Computed values

When Hf3GeO8 (I-42m) is calculated with r²SCAN, the heat of formation is -3.30 eV per atom.